DFT results

ZnS in P6_3mc, +0.5% [1-100] uniaxial strain
functional: r2SCAN+D3(BJ)-ATM
energy relative to the unstrained cell: 0.149 meV/atom
uniaxial stress, positive in tension: 0.506 GPa

Li2Tl2STe3 in C2, -1% biaxial strain in the (001) plane
functional: MACE-MPA-0 (machine-learned potential)
energy relative to the unstrained cell: 0.695 meV/atom
mean in-plane stress, positive in tension: -0.353 GPa

zinc-blende BeO, biaxially strained by -1% in the (110) plane
functional: Tersoff (force field)
energy relative to the unstrained cell: 2.475 meV/atom
mean in-plane stress, positive in tension: -5.437 GPa

cooperite (PtS), sheared by +2.25% between the [001] and [100] axes
functional: LDA
energy relative to the unstrained cell: 0.822 meV/atom
shear stress: 0.645 GPa